Simulation summary

r²SCAN ΔSCF on r²SCAN+rVV10 geometries predicts that a C atom (bonded to O and 2 C, and to Mo of the surface; C-O 1.41 Å, C-C 1.47 to 1.51 Å, C-surface Mo 2.22 Å) of intact adsorbed hexafluoroacetylacetone (enol) on bare Mo(110) (coverage 0.89 per nm²) (remark: not checked against measurements) has a core-level C 1s binding-energy shift (relative to C bonded to O and 2 C in gaseous Hhfac, 1.23, 1.43 and 1.54 Å from its heavy neighbours, after adding the adsorbate-free surface's work function) of -4.39 eV, an initial-state part of the C 1s shift (relative to C bonded to O and 2 C in gaseous Hhfac, 1.23, 1.43 and 1.54 Å from its heavy neighbours, after adding the adsorbate-free surface's work function) of -1.21 eV and a final-state (screening) part of the C 1s shift (relative to C bonded to O and 2 C in gaseous Hhfac, 1.23, 1.43 and 1.54 Å from its heavy neighbours, after adding the adsorbate-free surface's work function) of -3.18 eV.
PBEsol (partly with r²SCAN force constants) + T-matrix and Boltzmann transport predicts that V on C's site in 3C-SiC (F-43m) (charge +3, V relaxed off the site, like an interstitial beside a vacancy, no free-carrier scattering) (remark: the same calculation in r2SCAN missed its lab check on dopants that give free carriers; the defect's scattering is probably a little low; may not be converged in the phonon mesh) has a lattice thermal conductivity at 300 K (1e17 defects/cm³) of 479 W/(m K), a lattice thermal conductivity at 300 K (1e18 defects/cm³) of 453 W/(m K), a lattice thermal conductivity at 300 K (1e19 defects/cm³) of 331 W/(m K) and a lattice thermal conductivity at 300 K (1e20 defects/cm³) of 152 W/(m K).
r²SCAN gives w-AlN:Sc with Sc at 8.33% of cation sites ((0001) film, +2% epitaxial strain, one Al44Sc4N48 SQS supercell) (remark: the same calculation in HSE06 missed its lab check) a calculated band gap (counting any defect levels) of 4.3 eV.
r²SCAN with a full core hole gives an O atom (neighbours In at 2.17 Å (which has 6 O), In at 2.23 Å (5 O), In at 2.23 Å (5 O), In at 2.27 Å (6 O)) in amorphous mixed oxide of indium, gallium and zinc in the atomic proportions 10:1:1 (sample 4, generated by quenching, no defect introduced, smeared by 1 eV, energy axis anchored to the peak position measured for ZnO) (remark: not checked against measurements; a learned potential made the glass) a peak cross-section of the O K-edge absorption (1st of 2 peaks) of 0.86 Mb and a peak cross-section of the O K-edge absorption (2nd of 2 peaks) of 0.81 Mb.
r²SCAN gives N on O's site in amorphous Ga-Zn oxide (Ga:Zn = 1:2) (at an O site originally bonded to Ga at 1.86 Å, Ga at 1.87 Å, Zn at 2.00 Å, Fermi level at the conduction band minimum, against ½N2 and ½O2) (remark: a learned potential made the glass; not checked against measurements, and a related check on crystals missed; a single hole may be bound too weakly; one site in one model) a formation energy (charge 0) of 4.37 eV.
ωB97M(2)//PBE0-D3(BJ) gives the gas-phase reaction W(CH3)6 → W(CH2)(CH3)4 + CH4 (remark: the same calculation in ωB97M-V missed its lab check on main-group barriers) an activation enthalpy at 298 K (one step) of 132.2 kJ/mol.
HSE06-D3//r²SCAN+rVV10 predicts that tBuOH adsorbed on amorphous HfO2 with 6.7 OH per nm² (molecularly adsorbed at 0.84 per nm²) (remark: not checked against measurements; one small patch, and a learned potential made the glass) has an adsorption energy (negative if bound) of -1.25 eV.
HSE06 on r²SCAN geometries predicts that an O atom (bonded to 2 In and 2 Zn; to 3 In and 1 Zn without the defect; 3.48 Å from the defect) at interstitial H (charge -1; as a hydroxyl; nearest metals Zn at 2.6 Å, Zn at 2.7 Å, Zn at 2.8 Å, In at 2.9 Å and In at 3.3 Å) in amorphous InGaZnO4 (cooled at 270 K/ps) (remark: such values missed their lab check; a learned potential made the glass; metals trap two of the electrons, and in HSE06 such forms are almost never as stable as charge +1; includes a lasting rearrangement of the glass) has a quadrupole coupling C_Q of ¹⁷O of -2.69 MHz.
r²SCAN+rVV10 gives a top Mg atom (originally bonded to 5 Cl) carrying 1 H (the surface has 1 Cl fewer) on (10-14) surface of MgCl2 (cell area 1.56 nm²) a Bader charge of the Mg atom of 1.72 e, an outward displacement of the Mg atom of -0.04 Å, a length of the Mg atom's shortest bond to the surface of 2.39 Å and a number of the Mg atom's remaining bonds to the surface of 4.
TASK gives oxygen-vacancy–hydrogen complex near the interface of an amorphous Al2O3 film on amorphous In3GaZn2O8 (0.6 Å into the a-In3GaZn2O8 from interface 2) (remark: one site in one model; shallow levels aren't counted; the passivant doesn't stay bonded at the defect) a stable charge with the Fermi level at the VBM of amorphous In3GaZn2O8 of 3 e and a stable charge with the Fermi level at the CBM of amorphous In3GaZn2O8 of 1 e.
PBEsol at r²SCAN's lattice predicts that C on O's site next to interstitial H in α-Al2O3 (R-3c) (charge +1, C1 symmetry, local vibrational mode: the 3rd highest of 3, a bend or wag of H across its bond to C) has a harmonic wavenumber of 1078 cm-1.
transition-state theory with Eckart tunneling on ωB97M-V//ωB97X-D3(BJ) predicts that the gas-phase reaction Ru(cyclo[CHCHCHCHN])(EtCp) + Si(OH)(OSiH3)3 → Ru(EtCp)(OH) + Si(OSiH3)3(cyclo[NCHCHCHCH]) (second reactant: a molecular model of a lone silanol; surface modeled: silica) (remark: not checked against measurements; in ωB97M-V at 300 °C it's limited by the products' separation, so only an upper bound) has a log10 of the reaction probability per collision (100 °C, high-pressure limit) of -30.0, a log10 of the reaction probability per collision (200 °C, high-pressure limit) of -23.5, a log10 of the reaction probability per collision (300 °C, high-pressure limit) of -19.4 and a log10 of the reaction probability per collision (400 °C, high-pressure limit) of -16.4.
r²SCAN on HSE06 geometries gives the complex formed by substitutional N on the O site and substitutional B on the Si site in α-quartz SiO2 (charge 0, spin 1, about C1 symmetry, nucleus: N with 1 B at 1.63 Å and 1 Si at 1.78 Å, part of the defect and with the most spin) (remark: the ground state is unsure; HSE06, which gave the structure, may spread the hole too far; in a test radical the isotropic part was over 25% off the all-electron value) an isotropic ¹⁴N hyperfine coupling a of 49.6 MHz and an axial ¹⁴N hyperfine coupling b (A∥ = a + 2b) of -21.4 MHz.
optB88-vdW//rev-vdW-DF2 predicts that the reaction CH3N(CH)CH3* + O* → CH3N(C)CH3* + OH* on W(110) (remark: not checked against measurements) has a reaction energy (each species adsorbed separately) of 0.69 eV.
r²SCAN+rVV10 gives lone Hf adatom on a suspended h-BN sheet, one layer thick, with a tetravacancy of one N and its three neighbours, its 6 edge atoms each saturated with one H (at its final position after adsorption) (remark: this method missed its lab check) a distance from the sheet's mid-plane of 2.09 Å.
ωB97M-V//ωB97X-D3(BJ) predicts that gaseous W(CO)2(PH3)⁺ (doublet, cation of: dicarbonyl(phosphine)tungsten) (remark: a ground state's spin is unsure) has an electronic energy of the quartet relative to the doublet of 0.07 eV.